First-principles data

| Compound | Space group | Case | Theory | Result |
|---|---|---|---|---|
| θ-Al₂O₃ | - | magnesium–nitrogen complex (Mg_Al–N_O), charge +1, at a 3-fold site of O, C1 symmetry | r2SCAN meta-GGA | nitrogen–oxygen bond distance in the defect center 1.401 angstrom; total spin moment m_spin 1 Bohr magnetons |
| monoclinic ZrO₂ | P2₁/c, no. 14 | nitrogen–scandium complex (N_O–Sc_Zr), charge +1, at a 3-fold site of O, C1 symmetry | r2SCAN meta-GGA | nitrogen–oxygen bond distance in the defect center 1.393 angstrom; total spin moment m_spin 1 Bohr magnetons |
| c-In₂O₃ | - | nitrogen–titanium complex (N_O–Ti_In), charge +3, C1 symmetry | RPBE at r²SCAN's lattice | nitrogen–oxygen bond distance in the defect center 1.365 angstrom |